GGA-PBEsol predicts that a neutral O vacancy in Cd2OS (Cmc21) (32-atom cell, from the pure elements) has a defect formation enthalpy ΔHf of 2.5 eV.
GGA-PBEsol gives the neutral point defect Vac_{N} (site 3 of 3) in InGa6N7 (No. 146) (28-atom cell, chemical potentials of the pure elements) a defect formation enthalpy ΔHf of 3.8 eV.